Computed values

Q: What does HSEsol give for MgAl$_{2}$O$_{4}$ in R3m, no. 160 (-3.6% strain along the [11$\bar{2}$0] axis, no transverse cell relaxation)?
A: The theoretical minimum direct band gap is 6.861 eV, the E(ε) − E(0) is 15.29 meV atom⁻¹ and the axial stress under uniaxial loading (tensile positive) is -15.13 GPa.

Task: estimate the hybrid DFT (HSE06) result for CaLaAuSSe2 in Cmcm (at 2 GPa).
Answer: theoretical minimum direct band gap 1.954 eV

Task: estimate the r2SCAN+D3(BJ) result for TiS$_{2}$ in R$\bar{3}$m, no. 166 (external pressure of 4 GPa).
Answer: D(E) averaged from about 0.2 eV below to about 0.2 eV above E$_{F}$ 0.119 states/eV per atom

Q: What does DFT (PBEsol) give for LaBiIn$_{2}$O$_{6}$ in Pmn2$_{1}$, no. 31 ((010) in-plane biaxial strain of +0.5%)?
A: The optical absorption threshold at 10 per micron is 3.282 eV, the reflectance (589 nm) is 19.68 %, the refractive index n (λ = 589 nm) is 2.595, the extinction coefficient κ (λ = 589 nm) is 0.000, the refractive index n (λ = 193 nm) is 1.991 and the extinction coefficient κ (λ = 193 nm) is 1.420.